Within r²SCAN, tetragonal Ta₅Mn₄Ni [P4/mmm, #123] is found to have a bulk modulus of 247 GPa.